Computed values

Q: What does DFT-r2SCAN give for an O atom (bonded to 3 Ga; 2.76 Å from the defect) at an O vacancy holding one H (charge -1; as H on metal; the missing O was bonded to 1 In and 2 Ga; nearest metals Ga at 1.5 Å, Zn at 1.6 Å, Zn at 2.3 Å, Ga at 2.5 Å and Ga at 3.0 Å) in amorphous InGaZnO4 (remark: such values missed their lab check; a learned potential made the glass; metals trap two of the electrons, and in HSE06 such forms are almost never as stable as charge +1)?
A: The ¹⁷O QCC (C_Q) is 4.99 MHz and the asymmetry parameter η of the electric field gradient tensor is 0.28.

Task: estimate the harmonic transition-state theory on r2SCAN+rVV10//rev-vdW-DF2 result for MoCl_ads → Mo_ads + Cl_ads on Mo5Si3(110), Si-terminated (remark: the same calculation in rev-vdW-DF2 missed its lab check on barriers).
Answer: log10 of the forward rate coefficient in s⁻¹ at 200 °C -3.7, log10 of the forward rate coefficient in s⁻¹ at 300 °C -1.0, log10 of the forward rate coefficient in s⁻¹ at 400 °C 1.0 and log10 of the reverse reaction rate per site in s⁻¹ at unit coverages and 300 °C 5.1

Q: What does r2SCAN + T-matrix and Boltzmann transport give for Zn at the Ga position (Zn_Ga) in zinc-blende gallium phosphide [F-43m] (q = -1, without phonon-carrier scattering) (remark: this method missed its lab check on dopants that give free carriers; the defect's scattering is probably a little low)?
A: The threshold defect concentration (10% decrease in lattice thermal conductivity κ_lat, 300 K) is 9.1e+19 cm^-3.

Task: estimate the r2SCAN ΔSCF on r2SCAN+rVV10 geometries result for a Ga atom (in C4H10Ga; bonded to 2 C, and to 2 Si and 2 Ti of the surface) of reacted GaEt3 (split into C4H10Ga (on Si and Ti) and C2H5 (on Si and Ti)) on clean C54 TiSi2(001) surface (coverage 0.64 × 10¹⁴ cm⁻²) (remark: not checked against measurements; the thin slab distorts; the surface is metastable, as it has a lower form; other products may be lower).
Answer: core-level Ga 2p3/2 binding-energy shift (relative to Ga bonded to 3 C in gaseous GaEt3, after adding the adsorbate-free surface's work function) -2.42 eV, initial-state part of the Ga 2p3/2 shift (relative to Ga bonded to 3 C in gaseous GaEt3, after adding the adsorbate-free surface's work function) 0.73 eV and final-state (screening) part of the Ga 2p3/2 shift (relative to Ga bonded to 3 C in gaseous GaEt3, after adding the adsorbate-free surface's work function) -3.15 eV

Task: estimate the ωB97X-D3(BJ) result for gaseous SbFBr2⁻ (doublet, anion of: dibromofluoroantimony).
Answer: d(Sb–F) 1.930 Å, Sb(center)–Br(ligand) distance 2.724 Å, Br-Sb-Br bond angle 174 degrees and angle Br-Sb-F 87 degrees

Q: What does scalar-relativistic MP2 give for an isolated pair of neutral Li and Bi atoms (lowest electronic state found, classical scattering by the repulsive part of the potential, by centre-of-mass energy) (remark: not checked against measurements)?
A: The MTCS at 100 eV is 2.49 Å², the MTCS at 300 eV is 1.34 Å², the MTCS at 1000 eV is 0.584 Å² and the MTCS at 3000 eV is 0.244 Å².

Task: estimate the r2SCAN+rVV10 result for polar orthorhombic (Pca21) ZrO2 with La on 6.25% of the cation sites, Si on 3.12% of the cation sites and compensating vacancies on 1.56% of the O sites (stress-free, one quasi-random Zr29La2SiO63 cell, single domain, axis 1 the long one and 3 along the polarization as counted from fluorite) (remark: not checked against measurements).
Answer: piezoelectric constant e33 -1.49 C/m², piezoelectric constant e31 -1.11 C/m², piezoelectric constant e32 -1.85 C/m², piezoelectric constant e15 0.48 C/m² and piezoelectric constant e24 0.84 C/m²

Task: estimate the HISS result for a monovacancy (V_Si) in c-silicon (total magnetic moment 1 μB for q = -1 and 0 μB for q = -2) (remark: the spin is unsure; such values missed their lab check).
Answer: vertical absorption energy for exciting an electron from the defect at charge -2 to the conduction band 0.51 eV and vertical PL energy, valence band hole captured by the defect at q = -2 0.90 eV